Calculated properties

trigonal In6As2PSb3 (P31m) / PET-OMAD-S (machine-learned potential) / formation energy -0.10 eV/atom